First-principles data

1. Al2AsIn2Sb3 (space group Pm): HSE06 calculated largest E_g near the Fermi energy 0.381 eV, calculated HOMO-LUMO gap 0.381 eV
2. CCeCr2Si2 (space group P4/mmm), C_{i}^{0}, 24-atom cell: r²SCAN spin polarization near E_F 12.00 %, net spin magnetization integrated over the cell 11.03 Bohr magnetons, largest on-site spin moment 1.542 Bohr magnetons